{"formula": "a-InGaZnO₄ (low density, 5.53 g/cc)", "case": "O atom (bonded to 2 In and 2 Zn; 3.47 Å from the defect) at an O vacancy (charge 0; the missing O was bonded to 1 Ga and 2 Zn; nearest metals Ga at 1.4 Å, Zn at 1.8 Å, Ga at 2.9 Å, Zn at 3.1 Å and Ga at 3.8 Å)", "xc": "LAK on r2SCAN geometries", "remark": "such values missed their lab check; a learned potential made the glass", "¹⁷O quadrupole coupling C_Q (eQV_zz/h) [MHz]": -2.85}